Calculated properties

crystal & system & functional & remark & O vacancy filling energy relative to ½F$_{2}$ (q = 0 empty, q = +1 filled, E$_{F}$ at the CBM, negative if exothermic) [eV] & O vacancy filling energy relative to ½F$_{2}$ (q = +2 empty, q = +1 filled, E$_{F}$ at the CBM, negative if exothermic) [eV] \\
\hline
F_O in a-InGaZnO$_{4}$ & at an O site with original In–O bond lengths of 2.05, 2.06 and 2.12 Å & DD-PBE0 & a learned potential made the glass; not checked against measurements; one site in one model & -3.68 & -4.31 \\